DFT results

At the HSE06 ΔSCF on r²SCAN+rVV10 geometries level, an O atom (in C4H8O; bonded to C, and to Si of the surface) of reacted butanal (turned into C5H11O (with CH3 from the slab, on Si)) on low-cristobalite SiO2 (101) facet carrying trimethylsilyloxy groups at 2.4/nm² and OH at 2.4/nm² (surface coverage 0.61 nm⁻²) (remark: its lab check passed, but had no case like this; one of several forms of this termination; other products may be lower) shows an O 1s core-electron binding energy (CEBE) from the adsorbate-free substrate's vacuum level on a scale anchored to one measured line of 536.45 eV and a XPS chemical shift of O 1s from the substrate component of -0.78 eV.
According to PBEsol ΔSCF on r²SCAN+rVV10 geometries, an O atom (in C4H13HfN2O; bonded to H and Hf) of the adsorbed product of the step O-Hf(NMe2)3* + H2O → O-Hf(NMe2)2(OH)* + HNMe2 (earlier: Hf(NMe2)4 binds at O-H and loses NMe2 as HNMe2) on OH-terminated m-HfO2(-111) (terminal OH: 2.3 nm⁻², bridging OH: 2.3 nm⁻²) (surface coverage 0.76 nm⁻²) (remark: its lab check passed, but had no case like this; the product may have lower forms) has an O 1s core-electron binding energy (CEBE) from the adsorbate-free substrate's vacuum level on a scale anchored to one measured line of 536.73 eV and a XPS chemical shift of O 1s from the substrate component of 1.38 eV.
According to r²SCAN ΔSCF on r²SCAN+rVV10 geometries, an O atom (in C5MoO5; bonded to C, and to Mo of the surface) of the adsorbed product of the step Mo(CO)6 → Mo(CO)5* + CO* on adsorbate-free Mo(110) (surface coverage 0.89 nm⁻²) (remark: its lab check passed, but had no case like this; the product may have lower forms) has a BE(O 1s) relative to the Fermi edge with single-line experimental calibration of 530.75 eV.
According to PBEsol ΔSCF on r²SCAN+rVV10 geometries, a surface O atom (bonded to 2 Al, and to Al of the adsorbate; accepting an H bond from O; level with the adsorbate-free surface's top heavy atom) beside the adsorbed product of the step O-H* + AlMe2(OiPr) → O-AlMe(OiPr)* + CH4 on hydroxylated α-Al2O3(0001), with 15.3 bridging OH per nm² (coverage 0.73 per nm²) (remark: its lab check passed, but had no case like this; the product may have lower forms) has an O 1s core-electron binding energy (CEBE) from the adsorbate-free substrate's vacuum level on a scale anchored to one measured line of 533.99 eV and a XPS chemical shift of O 1s from the substrate component of -0.35 eV.
According to r²SCAN ΔSCF on r²SCAN+rVV10 geometries, an O atom (in ClMoO2; bonded to Mo; one of 2 alike) of the adsorbed product of the step Si-H* + MoO2Cl2 → Si-MoO2Cl* + HCl on H/Si(100)-(2×1) (1 ML, one H per dimer atom) (surface coverage 0.85 nm⁻²) (remark: its lab check passed, but had no case like this; the product may have lower forms; less sure, as electrons probably drifted into a level that the hole pulls down) has an O 1s core-electron binding energy (CEBE) from the adsorbate-free substrate's vacuum level on a scale anchored to one measured line of 535.17 eV.
At the PBEsol ΔSCF on r²SCAN+rVV10 geometries level, a surface O atom (bonded to H and Ga, and to Ta of the adsorbate; 0.3 Å below the adsorbate-free surface's top heavy atom) beside the adsorbed product of the step O-TaCl4* + H2O → O-TaCl3(OH)* + HCl (earlier: TaCl5 binds at O-H and loses Cl as HCl) on amorphous InGaZnO4 with 6.9 OH per nm² (coverage 0.86 per nm²) (remark: its lab check passed, but had no case like this; one small patch, and a learned potential made the glass; the surface is metastable, as it has a lower form; the product may have lower forms) shows an O 1s core-electron binding energy (CEBE) from the adsorbate-free substrate's vacuum level on a scale anchored to one measured line of 537.54 eV and a XPS chemical shift of O 1s from the substrate component of 2.89 eV.